Within r2SCAN, tetragonal Ga₂V₂Nb (P4/mbm, #127) is found to have a nearest neighbours (Ga–Ga) of 2.44 Å, a nearest neighbours (V–Ga) of 2.51 Å and a nearest neighbours (Nb–Ga) of 2.69 Å.
tetragonal Zn₂RuSc (I4/mmm, #139) was studied in r2SCAN, where its nearest neighbours (Sc–Ru) equals 2.69 Å and its nearest neighbours (Zn–Zn) equals 2.69 Å.